Zn₂SSe [P-4m2], neutral V_Se, biaxially strained by +3% in the (001) plane, supercell of 32 atoms, pure-element chemical potentials by DFT (LDA) (remark: doubtful: it includes the strain energy of another functional's geometry) => formation enthalpy 4.19 eV
Ga₄Al₂P₃As₃ [P3m1], Ge_P (site 3 of 3), sublattice concentration 1/9 by DFT (LDA) (remark: doubtful) => total spin moment per cell 0.004 Bohr magnetons, largest local magnetic moment (spin contribution) 0.000 Bohr magnetons
Al₆AsP₂Sb₃ [Cm], Te_As, sublattice concentration 1/4 by revPBE+D3(BJ) (remark: doubtful: it includes the strain energy of another functional's geometry) => substitutional energy 0.67 eV
NaO₃Cl [P2₁/m], (0 0 1) surface plane, 6.2 Å thick layer by DFT (PBEsol) => computed bandgap 5.39 eV
Co, (0001) film, about 8 Å thick, with Cu for the outermost Co by DFT (PBE) => magnetic moment per atom 0.78 μB/atom
OsRhAl2 [Fm-3m], (110) surface, 4.2 Å film by DFT (PBE) => computed bandgap 0.00 eV
Fe₄Pt₂NiPdB₄ [Amm2] by DFT (PBE) (remark: doubtful: the cells may differ in a second way, such as a distortion that only some of them made, so their differences needn't come from the stated change) => largest local magnetic moment (spin contribution) 2.513 Bohr magnetons, E_mix (ref. Fe₂PtNiB₂ and Fe₂PtPdB₂, both Fmm2) -15.22 meV/atom
TiHf₃NbC₅ [Cm], neutral Ti_Hf (site 1 of 3), 30-atom supercell, referenced to the pure elements by DFT (PBEsol) => formation enthalpy 0.42 eV
Al2NP [R-3m], S substituting for P, 1 in 7 by SCAN => density of electronic states g(E) within roughly 0.4 eV on either side of the Fermi level 0.156 states/eV per atom
cubic CsO4Cl [F-43m], (110) surface, 5.7 Å film by PBE+D3(BJ) (remark: doubtful: the cells may differ in a second way, such as a distortion that only some of them made, so their differences needn't come from the stated change) => computed E_g (direct) 5.475 eV
In2Al3P5 [Imm2], (100) surface, 8.0 Å film by hybrid DFT (HSE06) => computed bandgap 2.18 eV
Ge₅Si [Imm2], (1 0 0) surface plane, hydrogen-terminated film, 8.1 Å thick by DFT (PBE) => electron affinity 3.50 eV
GeSi₄ [Cm], Bi_Ge (site 2 of 2), sublattice concentration 1/6 by vdW-DF-cx (remark: doubtful: it includes the strain energy of another functional's geometry) => substitutional energy 1.52 eV
La₂SSe₂ [P-6m2], (11-20) surface plane, 7.0 Å thick layer by DFT (PBE) => surface energy γ 0.50 J m-2
Cd2MgZnS3Te [Pm] by r²SCAN+D4 => computed largest spacing between adjacent energy levels near the Fermi level 1.635 eV, computed energy separation between the highest filled and lowest empty states 1.635 eV
In₂Al₃Sb₅ [Cm], neutral In_Al (site 1 of 3), 30-atom supercell, referenced to the pure elements by DFT (PBE) => formation enthalpy 0.06 eV